## bare Cu(111), C atom (bonded to 2 H, and to 3 Cu of the surface) of intact adsorbed CH2, coverage 1.14 per nm²
r2SCAN ΔSCF on r2SCAN+rVV10 geometries results
remark: not checked against measurements
work-function-corrected C 1s binding energy shift vs. C with 4 bonded H neighbours in CH4 vapour (Φ of the adsorbate-free surface added): -3.42 eV
C 1s binding-energy shift excluding final-state relaxation, with the pre-adsorption surface work function added (reference: C bonded to 4 H in gas-phase CH4): 1.68 eV
core-hole relaxation component of the carbon 1s binding energy shift relative to C bonded to 4 H in an isolated CH4 molecule, vacuum-aligned by adding the work function of the adsorbate-free slab: -5.10 eV

## cubic ruthenium monosilicide in Pm-3m, no. 221, [001](100) slip
r²SCAN results
modulus of the Burgers vector for this slip: 2.914 Å

## (101)-oriented α-cristobalite SiO2 with surface concentrations of 2.4 × 10¹⁴ OSi(CH3)3/cm² and 2.4 × 10¹⁴ OH/cm², C atom (in C5H10O2; bonded to 2 O and C, and to C of the surface) of reacted tBuCOOH (turned into C6H13O2 (with CH3 from the slab, on Si)), coverage 0.61 per nm²
HSE06 ΔSCF on r2SCAN+rVV10 geometries results
remark: its lab check passed, but had no case like this; one of several forms of this termination; other products may be lower
C 1s BE (vs. E_vac of the adsorbate-free surface, one-point calibration to experiment): 293.11 eV

## amorphous indium zinc oxide with an atomic In:Zn ratio of 1:1, In atom (neighbours O at 2.08, 2.09, 2.11, 2.13 and 2.16 Å; nearest metal Zn at 3.12 Å; 2.65 Å from the defect) at interstitial H (charge +1; as a hydroxyl; nearest metals Zn at 2.4 Å, In at 2.5 Å, Zn at 2.6 Å, In at 2.7 Å and Zn at 2.7 Å)
LAK on r2SCAN geometries results
remark: such values missed their lab check, which had only other elements; a learned potential made the glass; includes a lasting rearrangement of the glass
¹¹⁵In quadrupolar coupling constant C_Q: 207 MHz
asymmetry parameter η of the electric field gradient tensor: 0.71

## surface reaction cyclo[C(CH2CH3)CH2CH2CH2CH2CH2](ads) → cyclo[C(CH2CH3)CH2CH2CH2CH2CH](ads) + H(ads) on Mo(321)
RPBE//rev-vdW-DF2 results
remark: not checked against measurements
ΔE of reaction with adsorbates at infinite separation: -0.59 eV

## amorphous form of InGaZnO4, In atom (bonded to 5 O at 2.10 to 2.17 Å), defect-free, quenched sample 6
HSE06 on r2SCAN geometries results
remark: such values missed their lab check, which had only other elements; a learned potential made the glass; the sign means little, as η is near 1
¹¹⁵In quadrupolar coupling constant C_Q: -117 MHz

## CH3C(CH)CH2 on the mixed nitrogen/titanium-terminated TiN (100) surface
rev-vdW-DF2 results
closest C(ads)–Ti(surf) contact: 2.08 Å
longest C–C bond in the adsorbed species: 1.51 Å

## Li + Si system (two neutral atoms in free space), lowest electronic state found
scalar-relativistic r2SCAN results
ε_HOMO(R = 0.05 Å): -8.18 eV
ε_HOMO(R = 0.07 Å): -7.92 eV
ε_HOMO(R = 0.1 Å): -7.64 eV
ε_HOMO(R = 0.125 Å): -7.52 eV
ε_HOMO(R = 0.15 Å): -7.46 eV
ε_HOMO(R = 0.2 Å): -7.41 eV

## gas-phase reaction Si(vinyl)(NMe2)3 → Si(NMe2)3 + vinyl
PBE0-D3(BJ) results
remark: not checked against measurements
BDE at 298 K: 405.5 kJ/mol
reaction entropy change at 298 K, 1 bar: 195 J/(mol K)

## breakup of the free negative ion GaH2(OH)⁻ into GaH(OH)⁻ and H fragments
ωB97M-V//ωB97X-D3(BJ) results
remark: not checked against measurements
fragmentation energy at 0 K: 2.01 eV

## gaseous Ru(O)H2, name: dihydridooxoruthenium
binary-encounter-Bethe (BEB) theory on Hartree-Fock orbitals with an ωB97M-V threshold results
remark: not checked against measurements; Hartree-Fock's electronic state may differ from DFT's
total electron ionization (EI) cross-section maximum: 7.09 Å²
electron kinetic energy at the ionisation cross-section peak (E_peak): 84 eV

## disordered RuO2/Ru(0001) with 3.8 OH nm⁻², a stand-in for ruthenium's native oxide, MoF6 adsorbed, 1.57 nm² cell, gas at 10 Pa
transition-state theory on r2SCAN+rVV10 results
remark: not checked against measurements; a structure isn't fully relaxed; one patch of a glass that a learned potential made; the reference surface relaxed to a lower form
log10 of the equilibrium site occupancy (fraction of sites) by the intact molecule at 250 °C, neglecting reactions: 0.0

## Ge-doped tetragonal Hf0.25Zr0.75O2 (P42/nmc) with 3.12% of the cation sites substituted, stress-free, one quasi-random Zr24Hf7GeO64 cell
HSE06 results
remark: the same calculation in r2SCAN+rVV10 missed its lab check
average low-frequency dielectric constant at constant strain: 49.3
lowest principal static κ at fixed strain: 18.8
intermediate principal static dielectric constant at constant strain: 64.2
largest principal static εr at constant strain: 64.9

## amorphous InGaZnO_x (In/Ga/Zn molar ratio 10/1/1), In atom (bonded to 5 O at 2.08 to 2.33 Å), defect-free, quenched sample 1
r2SCAN with semicore states results
remark: such values missed their lab check, which had only other elements; a learned potential made the glass
¹¹⁵In quadrupolar coupling constant C_Q: 401 MHz

## CH3CNCH2 adsorbed on Co/Si-terminated CoSi2(110)
rev-vdW-DF2 results
q_Bader(ads): -1.22 e
adsorption-induced work function change at a coverage of one adsorbate per 1.21 nm²: -0.58 eV
upper end of the adsorbate's harmonic vibrational spectrum: 3044 1/cm

## otherwise H-covered Si(001)-2×1 with rebonded SB steps, reaction SiH3CH3(g) → SiH2CH3* + H* (dissociative adsorption; SiH2CH3 goes to the Ge atom and H to the Si atom) at two neighbouring rebonded atoms at a step's foot (bare Si and bare Ge), 4.73 nm² cell
transition-state theory on rev-vdW-DF2//r2SCAN+rVV10 results
remark: r2SCAN+rVV10 missed its lab check on barriers
log10 k (s⁻¹) for barrier crossing from the adsorbed state, 1000 °C: 11.4